{"formula": "rock-salt VC", "sg": "Fm-3m", "case": "at 20 GPa", "xc": "PBEsol", "DOS within ~0.2 eV of E_F [states/eV per atom]": 0.500, "Fermi velocity averaged over the Fermi surface [10⁵ m/s]": 5.112}
{"formula": "AuHgSn8", "sg": "C222, no. 21", "xc": "vdW-DF2", "remark": "doubtful", "DOS within ~0.2 eV of E_F [states/eV per atom]": 0.506}
{"formula": "RuCo", "sg": "Pm-3m, no. 221", "xc": "PBE", "DOS within ~0.2 eV of E_F [states/eV per atom]": 1.784, "Fermi velocity averaged over the Fermi surface [10⁵ m/s]": 3.160, "degree of spin polarisation around E_F [%]": -42.83, "highest spin magnetic moment among all atomic sites [μB]": 1.450, "total energy with respect to the CuPt structure type [meV per atom]": 131.5}
{"formula": "Cu", "sg": "Fm-3m", "case": "at 9 GPa", "xc": "PBEsol", "DOS within ~0.2 eV of E_F [states/eV per atom]": 0.287, "Fermi velocity averaged over the Fermi surface [10⁵ m/s]": 11.13, "unscreened plasma energy averaged over polarisation directions [eV]": 9.324, "direction-averaged ρλ [10⁻¹⁶ Ω m²]": 6.331, "lab value": "Cu (Fm-3m) at ambient pressure: plasma energy = 9.3 eV (optical constants)"}
{"formula": "CoGa", "sg": "Pm-3m, no. 221", "case": "constrained to the CoFe lattice", "xc": "PBE", "DOS within ~0.2 eV of E_F [states/eV per atom]": 0.506, "Fermi velocity averaged over the Fermi surface [10⁵ m/s]": 2.967, "highest spin magnetic moment among all atomic sites [μB]": 0.000}
{"formula": "MoPt2-type VNi2", "case": "uniaxial ε_[100] = +4.5%, ε_⊥ = 0", "xc": "LDA", "DOS within ~0.2 eV of E_F [states/eV per atom]": 0.933, "Fermi velocity averaged over the Fermi surface [10⁵ m/s]": 3.125}
{"formula": "B19 MoIr", "sg": "Pmma, no. 51", "xc": "PBEsol", "DOS within ~0.2 eV of E_F [states/eV per atom]": 0.674, "Fermi velocity averaged over the Fermi surface [10⁵ m/s]": 5.732}
{"formula": "NbP", "sg": "P-6m2", "xc": "PBE", "remark": "doubtful", "DOS within ~0.2 eV of E_F [states/eV per atom]": 0.259}
{"formula": "CoPd", "sg": "Cmmm", "xc": "PBEsol", "DOS within ~0.2 eV of E_F [states/eV per atom]": 0.996, "degree of spin polarisation around E_F [%]": -72.36, "highest spin magnetic moment among all atomic sites [μB]": 1.887, "lab value": "CoPd (phase not stated): ordered moment = 2 μB (for Co, neutron diffraction)"}
{"formula": "ordered Hf0.6Zr0.4N", "sg": "C2/m, no. 12", "case": "+4.5% equibiaxial strain in (001)", "xc": "PBEsol", "DOS within ~0.2 eV of E_F [states/eV per atom]": 0.333}
{"formula": "Ru2PtNi", "sg": "P3m1, no. 156", "xc": "SCAN", "DOS within ~0.2 eV of E_F [states/eV per atom]": 1.206, "Fermi velocity averaged over the Fermi surface [10⁵ m/s]": 3.351}
{"formula": "CdHgH2F2", "sg": "Cmmm, no. 65", "xc": "PBEsol", "DOS within ~0.2 eV of E_F [states/eV per atom]": 0.157}
{"formula": "Ta2Nb2SSe7", "case": "two-dimensional (2D) nanosheet", "xc": "PBE", "DOS within ~0.2 eV of E_F [states/eV per atom]": 0.586}
{"formula": "BaNi2P2", "sg": "I4/mmm, no. 139", "case": "+1% equibiaxial strain in (001)", "xc": "LDA", "DOS within ~0.2 eV of E_F [states/eV per atom]": 0.731}
{"formula": "antiperovskite Co3SnC", "sg": "Pm-3m, no. 221", "case": "ferromagnetically ordered", "xc": "SCAN", "DOS within ~0.2 eV of E_F [states/eV per atom]": 0.337, "degree of spin polarisation around E_F [%]": -46.73, "highest spin magnetic moment among all atomic sites [μB]": 1.015}
{"formula": "Li2PtSb", "sg": "F-43m", "xc": "r2SCAN", "DOS within ~0.2 eV of E_F [states/eV per atom]": 0.292, "Fermi velocity averaged over the Fermi surface [10⁵ m/s]": 8.510}
{"formula": "B2 nickel monoaluminide", "xc": "LDA", "DOS within ~0.2 eV of E_F [states/eV per atom]": 0.406, "Fermi velocity averaged over the Fermi surface [10⁵ m/s]": 7.276}
{"formula": "TiNbRuCo", "sg": "P4mm, no. 99", "xc": "LDA (VWN)", "DOS within ~0.2 eV of E_F [states/eV per atom]": 1.086, "Fermi velocity averaged over the Fermi surface [10⁵ m/s]": 2.511, "degree of spin polarisation around E_F [%]": -2.05, "highest spin magnetic moment among all atomic sites [μB]": 0.878}
{"formula": "Mn2FeCo", "sg": "Pmm2, no. 25", "case": "-2% uniaxial deformation along [001]", "xc": "r2SCAN", "remark": "doubtful", "DOS within ~0.2 eV of E_F [states/eV per atom]": 1.088, "Fermi velocity averaged over the Fermi surface [10⁵ m/s]": 2.830}
{"formula": "Mn2IrCoGe2", "sg": "P-6m2", "xc": "PBEsol", "DOS within ~0.2 eV of E_F [states/eV per atom]": 0.714, "degree of spin polarisation around E_F [%]": -3.92, "highest spin magnetic moment among all atomic sites [μB]": 2.637}
{"formula": "Pt2Ni2Ga3Al3", "sg": "Pm", "case": "-1.5% biaxial strain in the (001) plane", "xc": "RPBE", "DOS within ~0.2 eV of E_F [states/eV per atom]": 0.234, "energy difference ΔE with respect to the unstrained lattice [meV per atom]": 5.446, "mean in-plane normal stress in the tension-positive convention [GPa]": -3.849}
{"formula": "fcc iron", "xc": "PBEsol", "remark": "not the ground state", "DOS within ~0.2 eV of E_F [states/eV per atom]": 1.635, "Fermi velocity averaged over the Fermi surface [10⁵ m/s]": 3.782, "degree of spin polarisation around E_F [%]": -8.27, "highest spin magnetic moment among all atomic sites [μB]": 0.421, "lab value": "ordered moment = 0.7 μB (γ (fcc), for Fe, approximate, metastable γ-Fe at low temperature)"}
{"formula": "TaNbCSi", "sg": "R3m, no. 160", "xc": "PBEsol", "DOS within ~0.2 eV of E_F [states/eV per atom]": 0.682}
{"formula": "Sc2PdO3S", "sg": "P-6m2, no. 187", "case": "constrained to the Sc2CuO3S lattice", "xc": "PBE", "DOS within ~0.2 eV of E_F [states/eV per atom]": 0.400}